Simulation summary

Within PBEsol, La₂CCl (space group R3̄m, no. 166) is found to have a phonon-limited (1/ρ)(dρ/dT) at room temperature of 0.38 % per K.